Compound & Space group & System & Method & Remark & Result \\
\hline
Ag$_{2}$HgGeTe$_{2}$S$_{2}$ & C2, No. 5 & interstitial hydrogen (H$_\text{i}$) & a hydrogen-like model (on r2SCAN+rVV10's band mass) & a hydrogen-like estimate & deepest defect transition level, from the nearer of the VBM and CBM 0.01 eV; donor CTL below the CB minimum 0.01 eV \\
Sr$_{9}$In$_{4}$H & I4/m, No. 87 & - & r2SCAN+rVV10 & - & elongation of the Wulff shape 1.01; flatness of the equilibrium crystal habit 1; dominant facet family's share of the equilibrium crystal shape (ECS) area 26 %; weighted surface energy of the Wulff shape 0.65 J/m2; E$_{f}$ of a 5 nm nanoparticle -0.258 eV per atom; sphericity Ψ of the equilibrium particle shape 0.97 \\
bixbyite In$_{2}$O$_{3}$ & - & interstitial beryllium (Be$_\text{i}$) & the study of a defect (r2SCAN, against HSE06's band edges) & - & formation energy of the defect with the Fermi level at mid-gap, under growth conditions that favour it -1.14 eV; ΔE$_{f}$ of the interstitial (E$_{F}$ at mid-gap, μ of the pure element) -4.03 eV \\
TaMnIr$_{2}$ & P4/mmm, No. 123 & - & DFT (r2SCAN) & - & calculated density 17.40 g/cm3; decomposition energy (negative if stable) -10 meV per atom; E$_{coh}$ 6.93 eV per atom; electronic density of states at the Fermi level N(E$_{F}$) 0.53 per eV per atom \\
Zr$_{48}$TiSi$_{15}$ & P1, No. 1 & - & DFT (r2SCAN) & - & bulk modulus 115 GPa \\
InRhO3 & P21/c & - & hybrid DFT (HSE06) & - & calculated band gap E$_{g}$ 2.9 eV \\
Y$_{2}$CSe & R$\bar{3}$m, No. 166 & - & r2SCAN+rVV10 & - & calculated density 5.57 g/cm3; decomposition energy (negative if stable) -50 meV per atom; E$_{coh}$ 6.21 eV per atom; electronic density of states at the Fermi level N(E$_{F}$) 0.01 per eV per atom \\
RhPt3 & I4/mmm & - & DFT (r2SCAN) & - & total magnetic moment per atom 0.5 Bohr magnetons per atom \\
ordered Hg$_{0.6}$Zn$_{0.4}$Te$_{0.2}$Se$_{0.8}$ & Imm2, No. 44 & - & hybrid DFT (HSE06) & - & calculated band gap E$_{g}$ 0.2 eV \\
Zr3CuO & Cmcm & (010) surface & DFT (r2SCAN) & - & work function 3.6 eV \\
TaBeB & P$\bar{6}$m2, No. 187 & - & DFT (r2SCAN) & - & calculated band gap E$_{g}$ 0.0 eV \\
LaSnSe3 & P21/c & - & r2SCAN+rVV10 & - & V/N 28 Å3/atom \\